{"formula": "tetragonal TiCuAl₂", "sg": "P4/mmm", "xc": "DFT-r2SCAN", "ρ(300 K) for 8 nm × 8 nm wire from r2SCAN [micro-ohm cm]": 16.9, "electronic contribution to the thermal conductivity at room temperature [W/mK]": 67}